Computed values

* Mg2PdO4 [Cmmm]: WC V/N 11.1 Å³ per atom
* Zn3CdTeSe3 [Pm, monoclinic]: Stillinger-Weber (force field) minimum optical phonon frequency ω_min at the Γ point (imaginary modes negative) 73.44 cm-1
* wurtzite ZnTe [P63mc], +2.25% shear strain between [0001] and [1-100]: Stillinger-Weber (force field) elastic strain energy 0.831 meV/atom, σ_shear 0.419 GPa
* Bi4Se4I3Br [Cm]: HSE06+D3(BJ) Hill-averaged shear modulus GH 10.88 GPa, aggregate Young's modulus Y (VRH) 28.25 GPa, ω_max(Γ) of the simulation cell 185.4 cm-1, energy relative to the composition-weighted average of BiSeI and BiSeBr in their P21/m forms 1.975 meV/atom, polycrystalline Poisson's ratio ν (Hill average) 0.299